DFT results

Crystal, Symmetry, Case, experiment, Functional, Remark, Work function φ [eV]
CGeSi2, P3m1, "(11-20) slab, 5.2 Å slab", -, optB88-vdW, -, 5.13
hcp Pt, P63/mmc, "(11-20) surface, 4.1 Å film", Pt (Fm-3m): work function = 5.65 eV (thermionic), PBE, -, 5.28
CoRe3, P6_3/mmc, "(10-10) slab, 9.2 Å slab", -, LDA, -, 5.00
SSe3SnTi, Pm, "sheet, layer number N = 1", -, LDA, -, 5.93
CrPAs, C2/m, "(100) surface, 3.6 Å film", -, PBEsol, doubtful, 4.59
delta′-niobium nitride, P6_3/mmc, "(10-10) slab, 10.3 Å slab", NbN (phase not stated): work function = 3.92 eV, optB88-vdW, -, 4.00
LaSr, -, "(11-20) film, ~8 Å thick", -, PBEsol, -, 2.66
LaLuTe6, Amm2, "sheet, thickness of 2 layers", -, PBE+D3(BJ), doubtful, 4.79
orthorhombic dinickel germanide, -, "(010) slab, 5.7 Å slab", -, PBEsol, -, 4.86
millerite (nickel(II) sulfide), -, "(11-20) slab, 18.8 Å slab", -, r2SCAN, -, 5.32
Ag2Cu, -, "(0001) film, thickness ≈ 13 Å, indexed as {111} in the underlying cubic cell, Cd substituted for the outermost Ag", -, LDA, "doubtful: the k-mesh, or the interpolation on it, may be too coarse", 4.54
tantalum arsenide, -, "(100) film, about 9 Å thick, with silicon in place of the outermost arsenic", -, RPBE, -, 4.21
NiPt, -, "(100) film, film thickness ~9 Å, {111}-oriented with respect to the parent cubic axes", -, LDA, -, 5.83
CaF2-type nickel disilicide, -, "(111) slab, 12.4 Å slab", NiSi2 (Fm-3m): work function = 5.03 eV, PBE, -, 4.56
HfS2Se2Ti, -, "Br incorporated on the S sublattice (BrS) in a sheet, -1.6% in-plane biaxial strain, 25% Br doping", -, revTPSS, doubtful, 5.11
CNNb2, Imm2, "(100) slab, 4.5 Å slab", -, PBEsol, -, 4.03